* AlN(0001) with 3/4 ML of F (1 ML = one per top-layer Al atom), surface Al atom (bonded to 3 N, and to O of the adsorbate; 1.8 Å below the adsorbate-free surface's top heavy atom) beside intact adsorbed H2O, surface coverage 1.00 nm⁻²: r²SCAN+rVV10 (remark: the slab has an unscreened polarization field; a bond of the surface opens) minimum Al–N bond length 1.88 Å, Al-N bond length (max) 1.89 Å, surface–adsorbate Al–O bond length 1.85 Å